Formula  Symmetry  Functional  V/N [Å³ per atom]
monoclinic cobalt nickel tungsten oxide CoNiW2O8  C2/m  PBE+U  13.1